DFT results

Task: estimate the HSE06 hybrid DFT result for an O vacancy with added NH near the a-HfO₂/a-SiO₂ interface (a-HfO₂ side of interface 1, d = 1.2 Å) (remark: one site in one model; a metastable level; its depth differs with its charge; this method missed its lab check).
Answer: transition level above valence band of amorphous HfO2 (+1/0) 0.98 eV